TiSe<sub>2</sub>, isolated sheet, biaxially strained in plane by +1.5%
functional: PBE
density of states N(E) averaged over approximately E<sub>F</sub> ± 0.2 eV: 0.268 states/eV per atom

hexagonal CdIn<sub>2</sub>SnO<sub>6</sub> (space group P-6m2)
functional: PBEsol
density of states N(E) averaged over approximately E<sub>F</sub> ± 0.2 eV: 0.098 states/eV per atom

hexagonal ordered Mo<sub>0.5</sub>W<sub>0.5</sub>Ru<sub>2</sub>Co (space group P-6m2), +2% isotropic strain within the (0001) plane
functional: revPBE
density of states N(E) averaged over approximately E<sub>F</sub> ± 0.2 eV: 1.151 states/eV per atom
degree of spin polarisation around E<sub>F</sub>: -4.48 %
maximum atom-resolved spin moment: 1.458 μB

orthorhombic PtNiCu<sub>2</sub>Al<sub>4</sub> (space group Pmmm), +2% isotropic strain within the (001) plane
functional: r²SCAN
density of states N(E) averaged over approximately E<sub>F</sub> ± 0.2 eV: 0.224 states/eV per atom
energy difference ΔE with respect to the unstrained lattice: 4.349 meV/atom
average of the two in-plane principal stresses (tension taken as positive): 2.889 GPa

bct In
functional: r²SCAN
remark: doubtful: it relaxed to a cell whose proportions differ from the given one's by over 8%
density of states N(E) averaged over approximately E<sub>F</sub> ± 0.2 eV: 0.465 states/eV per atom
avg. Fermi velocity v<sub>F</sub>: 15.02 10⁵ m/s
C11: 33.93 GPa
C12: 48.06 GPa
C13: 38.65 GPa
C33: 45.29 GPa
experiment: C11 44.5 GPa (single crystal, 293 K), C12 40.1 GPa (body-centered tetragonal, single crystal, 298 K, adiabatic), C13 41 GPa (tetragonal, In type), C33 44.4 GPa (single crystal, 293 K)

orthorhombic NbTi<sub>3</sub>C<sub>4</sub> (space group Pmmm), +2.4% isotropic strain within the (001) plane
functional: AM05
remark: doubtful: the k-mesh, or the interpolation on it, may be too coarse
density of states N(E) averaged over approximately E<sub>F</sub> ± 0.2 eV: 0.257 states/eV per atom

CoFe (space group P-6m2), +1% uniaxial strain along [0001]
functional: PBE
remark: doubtful
density of states N(E) averaged over approximately E<sub>F</sub> ± 0.2 eV: 1.870 states/eV per atom
avg. Fermi velocity v<sub>F</sub>: 2.424 10⁵ m/s
energy difference ΔE with respect to the unstrained lattice: 1.527 meV/atom
uniaxial stress (tension positive): 4.625 GPa

cubic MnCuSb (space group F-43m), constrained to the MnPtSb lattice
functional: r²SCAN
density of states N(E) averaged over approximately E<sub>F</sub> ± 0.2 eV: 0.305 states/eV per atom
avg. Fermi velocity v<sub>F</sub>: 6.069 10⁵ m/s
degree of spin polarisation around E<sub>F</sub>: 11.71 %
polycrystalline shear modulus in the Voigt-Reuss-Hill approximation: 32.42 GPa
Hill-averaged Young's modulus: 82.62 GPa
C11: 90.37 GPa

TiRuO4 (space group Cmmm)
functional: PBE
density of states N(E) averaged over approximately E<sub>F</sub> ± 0.2 eV: 0.553 states/eV per atom
degree of spin polarisation around E<sub>F</sub>: -38.68 %
maximum atom-resolved spin moment: 0.768 μB

AuIn2 (space group Fm-3m)
functional: WC
density of states N(E) averaged over approximately E<sub>F</sub> ± 0.2 eV: 0.350 states/eV per atom
avg. Fermi velocity v<sub>F</sub>: 11.60 10⁵ m/s

rhombohedral ordered BiTe<sub>0.5</sub>Se<sub>0.5</sub> (space group R-3m)
functional: r²SCAN
density of states N(E) averaged over approximately E<sub>F</sub> ± 0.2 eV: 0.510 states/eV per atom

cubic Ge<sub>7</sub>C (space group P-43m), +3% isotropic strain within the (001) plane
functional: AM05
density of states N(E) averaged over approximately E<sub>F</sub> ± 0.2 eV: 0.105 states/eV per atom

CsCl-type NiGa
functional: PBEsol
density of states N(E) averaged over approximately E<sub>F</sub> ± 0.2 eV: 0.458 states/eV per atom
avg. Fermi velocity v<sub>F</sub>: 6.661 10⁵ m/s

trigonal Mn<sub>3</sub>PtNi<sub>2</sub>Sb<sub>3</sub> (space group P3m1)
functional: r²SCAN
density of states N(E) averaged over approximately E<sub>F</sub> ± 0.2 eV: 0.270 states/eV per atom
degree of spin polarisation around E<sub>F</sub>: 55.19 %
maximum atom-resolved spin moment: 3.978 μB

hexagonal HfTaN<sub>2</sub> (space group P-6m2)
functional: PW91
density of states N(E) averaged over approximately E<sub>F</sub> ± 0.2 eV: 0.332 states/eV per atom

K2TaBiO6 (space group Amm2)
functional: LDA
density of states N(E) averaged over approximately E<sub>F</sub> ± 0.2 eV: 0.259 states/eV per atom

Sr2ZrRuO6 (space group I4/m)
functional: LDA
density of states N(E) averaged over approximately E<sub>F</sub> ± 0.2 eV: 0.310 states/eV per atom
degree of spin polarisation around E<sub>F</sub>: -65.93 %
maximum atom-resolved spin moment: 1.027 μB

trigonal SnZrWSe<sub>6</sub> (space group P3m1)
functional: SCAN
density of states N(E) averaged over approximately E<sub>F</sub> ± 0.2 eV: 0.214 states/eV per atom

CoGa2 (space group P4/mmm), on the lattice of AgGa2
functional: PBE
density of states N(E) averaged over approximately E<sub>F</sub> ± 0.2 eV: 0.686 states/eV per atom
avg. Fermi velocity v<sub>F</sub>: 4.229 10⁵ m/s
degree of spin polarisation around E<sub>F</sub>: 15.89 %
maximum atom-resolved spin moment: 0.508 μB

tetragonal Ag<sub>2</sub>Cu<sub>2</sub>PI (space group P4mm)
functional: PBEsol
density of states N(E) averaged over approximately E<sub>F</sub> ± 0.2 eV: 0.127 states/eV per atom

orthorhombic Ti<sub>2</sub>WAl<sub>5</sub> (space group Pmm2)
functional: PBE
density of states N(E) averaged over approximately E<sub>F</sub> ± 0.2 eV: 0.574 states/eV per atom

rhombohedral TiMoCN (space group R3m)
functional: PBEsol
density of states N(E) averaged over approximately E<sub>F</sub> ± 0.2 eV: 0.393 states/eV per atom
avg. Fermi velocity v<sub>F</sub>: 5.248 10⁵ m/s

tetragonal TaVRu<sub>2</sub> (space group P4/mmm)
functional: PBEsol
density of states N(E) averaged over approximately E<sub>F</sub> ± 0.2 eV: 0.960 states/eV per atom
avg. Fermi velocity v<sub>F</sub>: 3.537 10⁵ m/s

orthorhombic ordered NiGe<sub>0.5</sub>Si<sub>0.5</sub> (space group Pmm2)
functional: PBE
density of states N(E) averaged over approximately E<sub>F</sub> ± 0.2 eV: 0.476 states/eV per atom
avg. Fermi velocity v<sub>F</sub>: 5.227 10⁵ m/s

orthorhombic ordered Hf<sub>0.5</sub>Ti<sub>0.5</sub>B (space group Pmc2<sub>1</sub>)
functional: revPBE
density of states N(E) averaged over approximately E<sub>F</sub> ± 0.2 eV: 0.505 states/eV per atom

Ag2Cu3NiSi2 (space group R3m), at 3 GPa
functional: PBE
density of states N(E) averaged over approximately E<sub>F</sub> ± 0.2 eV: 0.347 states/eV per atom

Mn2SiGe (space group P21), +3.38% shear strain between [100] and [010]
functional: r²SCAN
density of states N(E) averaged over approximately E<sub>F</sub> ± 0.2 eV: 0.300 states/eV per atom
degree of spin polarisation around E<sub>F</sub>: -46.89 %
maximum atom-resolved spin moment: 2.311 μB

cubic Au (space group Fm-3m)
functional: LAK
density of states N(E) averaged over approximately E<sub>F</sub> ± 0.2 eV: 0.279 states/eV per atom
avg. Fermi velocity v<sub>F</sub>: 14.31 10⁵ m/s
polycrystalline shear modulus in the Voigt-Reuss-Hill approximation: 11.44 GPa
Hill-averaged Young's modulus: 33.06 GPa
C11: 109.5 GPa
C12: 95.03 GPa
experiment: shear modulus 27 GPa (fcc), Young's modulus 78.5 GPa (fcc), C11 189 GPa (fcc), C12 157 GPa (single crystal, 298 K, adiabatic)

hexagonal SnMgSe<sub>2</sub> (space group P-6m2)
functional: r2SCAN+rVV10
remark: doubtful
density of states N(E) averaged over approximately E<sub>F</sub> ± 0.2 eV: 0.053 states/eV per atom

L12 HfAl3 (space group Pm-3m)
functional: r²SCAN
density of states N(E) averaged over approximately E<sub>F</sub> ± 0.2 eV: 0.423 states/eV per atom
polycrystalline shear modulus in the Voigt-Reuss-Hill approximation: 73.04 GPa
Hill-averaged Young's modulus: 180.9 GPa
C11: 197.0 GPa
C12: 74.25 GPa
C44: 82.02 GPa

orthorhombic GeSiCSn (space group Pmm2)
functional: PBEsol
density of states N(E) averaged over approximately E<sub>F</sub> ± 0.2 eV: 0.289 states/eV per atom
avg. Fermi velocity v<sub>F</sub>: 8.111 10⁵ m/s

ZrVMoSi6 (space group P2), +1.6% biaxial strain in the (001) plane
functional: r²SCAN
density of states N(E) averaged over approximately E<sub>F</sub> ± 0.2 eV: 0.350 states/eV per atom